First-principles data

HSE06 with spin-orbit coupling gives Pb3BiAuS5 (R3m) a coefficient of the k-linear term in the conduction-band-edge spin splitting calculated with HSE06 of 0.23 eV Å, an overall proportion of CBM spin polarization along one axis from HSE06 of 50 %, a direct–fundamental bandgap difference ΔE_g in HSE06 with SOC of 0.20 eV, an overall uniaxial spin fraction at the valence band maximum in HSE06 of 43 %, a valley splitting at the valence band maximum (HSE06) of 0.000 meV and a relative weight of the Rashba component in the HSE06 conduction-band-edge spin texture of 100 %.

r²SCAN+U predicts that Rb4PbTiO6 (C2/m) has a magnetic moment of 0.00 μB per atom.

r2SCAN gives Ti4SiN3 (P63/mmc) a bulk elastic modulus of 232 GPa.

r²SCAN+D4 gives AsOCl (P212121) a magnetic moment of 0.00 μB per atom.

r2SCAN gives the (100) surface plane of TlAuGeTe3 (I422) a surface formation energy of 0.15 J m⁻².

r2SCAN gives CuPdTe (Pnma) a D_calc of 8.96 g/cm^3, an E_compound − E_competing phases of 98 meV atom⁻¹, a cohesive energy of 3.57 eV per atom and a density of states at the Fermi level of 0.52 per eV per atom.

HSEsol gives AgAuCl2 (R-3m) a calculated minimum direct energy gap of 2.76 eV, a calculated energy gap including spin-orbit interaction of 2.69 eV, a D_calc of 6.11 g/cm^3 and an E_compound − E_competing phases of 35 meV atom⁻¹.

r2SCAN gives NaTlO2 (R-3m) a formation energy per atom of -1.21 eV per atom.

HSE06 gives Rb4TlZr7Ti4Nb7O42 (P1) a magnetic moment of 0.00 μB per atom.

HSE06 predicts that Cu2ZnSiSe2S2 (C2) has a calculated minimum direct energy gap of 2.06 eV.

r2SCAN gives the (11-20) surface plane of LaInO3 (lanthanum indium oxide) (R-3) a surface formation energy of 0.94 J m⁻².

r²SCAN+rVV10 gives Sr6Ge5N2 (Pmmn) a magnetic moment of 0.00 μB per atom.

HSEsol predicts that ZnGaAlSiAs4 (I-4) has a calculated VBM–CBM gap of 1.71 eV.

PBEsol gives the (11-1) surface plane of CdZr4N6 (C2/m) a surface formation energy of 1.25 J m⁻².

r2SCAN gives MoSi2 (moly disilicide) (P6222) a formation energy per atom of -0.46 eV per atom. In the lab, MoSi2 (tetragonal, I4/mmm) shows a formation enthalpy of -131.8 kJ/mol (298 K).

r2SCAN gives the (110) surface plane of rock-salt bismuth monoselenide a workfunction of 4.41 eV.

r2SCAN predicts that AgBi2Cu3O7 (P2/m) has a bulk elastic modulus of 106 GPa.

r2SCAN predicts that ZnBeS2 (Pna21) has a modulus of rigidity of 49 GPa and a Young's modulus of elasticity of 125 GPa.

r²SCAN+rVV10 predicts that PtS2 (platinum disulphide) (Cmmm) has a formation energy per atom of 0.06 eV per atom. When PtS2 (P-3m1) is measured, the formation enthalpy is -26.4 kcal/mol (298 K).

r2SCAN gives rhombohedral Lu6MoO12 (R-3) a bulk elastic modulus of 167 GPa.

r2SCAN gives FeSb2 (iron diantimonide) (Pnnm) a modulus of rigidity of 64 GPa and a Young's modulus of elasticity of 152 GPa.

isotropic Eliashberg theory in r²SCAN predicts that ScSe (scandium monoselenide) (P63/mmc) has a T_c (iso. Eliashberg, r2SCAN) of 2.6 K.

r2SCAN predicts that the (10-10) surface plane of Hf3ZrN4 (P63/mmc) has a surface formation energy of 2.06 J m⁻².

r2SCAN predicts that elpasolite Cs2NaScF6 has a bulk elastic modulus of 42 GPa.

r²SCANh gives K7NaNb8O16F16 (P1) a volume of 15.2 A^3/atom.

r2SCAN gives Y8P6N (Fm-3m) a D_calc of 4.35 g/cm^3, an E_compound − E_competing phases of 72 meV atom⁻¹, a cohesive energy of 5.56 eV per atom and a density of states at the Fermi level of 0.46 per eV per atom.

r2SCAN predicts that CsPO3 (caesium metaphosphate) (P-421c) has a calculated minimum direct energy gap of 6.05 eV.

r2SCAN gives Zn5CrSn5N12 (Pc) a D_calc of 6.05 g/cm^3, an E_compound − E_competing phases of 115 meV atom⁻¹ and a cohesive energy of 3.69 eV per atom.

r2SCAN predicts that Cs7NbBi4 (Pmn21) has a magnetic moment of 0.00 μB per atom.

r²SCAN+rVV10 predicts that Al2CO (aluminium monoxycarbide) (I-42d) has a modulus of rigidity of 88 GPa and a Young's modulus of elasticity of 226 GPa.

r²SCAN+rVV10 gives wurtzite beryllium telluride (P63mc) a formation energy per atom of -0.46 eV per atom.

r2SCAN predicts that Ti2BeB3 (P6/mmm) has a magnetic moment of 0.00 μB per atom.